## NH2/NH-terminated amorphous Si3N4 (4.3 NH2/nm², 4.3 NH/nm²), reaction N-H* + Hf(NMe2)4 → N-Hf(NMe2)3* + HNMe2 (Hf(NMe2)4 = tetrakis(dimethylamido)hafnium) at a full inhibitor layer of benzotriazole (bound by benzotriazole + NH2* → C6H4N3* + NH3; 3.4 per nm²), 1.16 nm² supercell, gas pressure 10 Pa
transition-state theory on ωB97M-V//r2SCAN+rVV10 results
remark: not checked against measurements; from a constrained structure, not a true saddle; its edge-sharing tetrahedra may be unusually reactive; one patch of a glass that a learned potential made; the final products' energy is unknown; the slab has a lower form; with estimated vibrations
log10 of the net rate per site in s⁻¹ at 150 °C, ignoring competing reactions: -42.2
log10 of the net rate per site in s⁻¹ at 250 °C, ignoring competing reactions: -35.4
log10 of the net rate per site in s⁻¹ at 350 °C, ignoring competing reactions: -30.8

## bare cubic TaN(100), distorted, C atom (bonded to H and 2 C, and to Ta of the surface; C-C 1.49 Å, C-surface Ta 2.32 Å) of intact adsorbed pyridine, coverage 0.65 per nm²
r2SCAN ΔSCF on r2SCAN+rVV10 geometries results
remark: its lab check passed, but had no case like this; the thin slab distorts; the surface is metastable, as it has a lower form; the slab is probably too thin, so it may be 0.4 eV off
BE(C 1s) relative to the Fermi edge with single-line experimental calibration: 284.28 eV

## zinc blende aluminium arsenide, point defect Ru_i
hybrid DFT (HSE06) results
remark: a lower state may be missing; this method missed its lab check on levels
0–0 transition energy for electron capture starting from charge state +1: 1.11 eV
reorganization energy for electron capture by the q = +1 defect: 0.24 eV
⟨ħω⟩ (e⁻ capture, initial q = +1): 29 meV
lower-bound estimate of the Huang–Rhys parameter S for electron trapping in charge state +1: 8.2
classical energy barrier to non-radiative electron capture by the defect in charge state +1: 0.78 eV
E_em (radiative e⁻ capture, initial charge +1): 0.87 eV

## hydroxylated monoclinic HfO2(-111) with terminal OH, bridging OH and H2O densities of 2.3, 2.3 and 2.3 nm⁻² respectively, band of the torsion of OH bonded to Hf (3 modes per cell), A_cell = 1.3 nm²
r2SCAN+rVV10 results
remark: such values missed their lab check in r2SCAN+rVV10
mean harmonic wavenumber weighted by IR intensity: 574 1/cm
harmonic vibrational frequency upon H-to-D isotopic substitution: 422 1/cm

## Al0.75Sc0.25N (wurtzite), Hf content 6.25% of cation sites, compensating cation vacancies 2.08% of cation sites, (0001) thin film under 0% biaxial strain, one quasirandom Al32Sc12Hf3N48 supercell, monodomain state
r2SCAN+rVV10 results
remark: this method missed its lab check
d33,f (clamped film, out-of-plane): 12.39 pm/V

## gaseous Me2S, name: dimethyl sulfide
PBE0-D3(BJ)//ωB97X-D3(BJ) results
vertical ionization potential: 8.55 eV
adiabatic ionisation energy: 8.44 eV

## Ta at the Cu/TiN coincidence phase boundary with (111) planes facing each other and Ti-terminated TiN, Γ = 1/0.66 atoms/nm², 4:3 interface supercell, twisted by 30°, TiN lattice strained -2.4% and -2.4%
DFT-PBEsol results
remark: the same calculation in r2SCAN missed its lab check; an idealized interface, with no sites tried inside the TiN; the conductor would break within itself first
effect of solute on work of separation, per solute atom, Rice-Wang (positive = cohesion-enhancing, negative = embrittling), Cu-side fracture surface carrying the solute: 0.41 eV

## gas-phase dissociative ionization e⁻ + Sn(SiMe3)Cl3 → Sn(SiMe3)Cl2⁺ + Cl + 2 e⁻
ωB97M-V//ωB97X-D3(BJ) results
remark: not checked against measurements
thermodynamic energy threshold E_thr at 0 K: 10.69 eV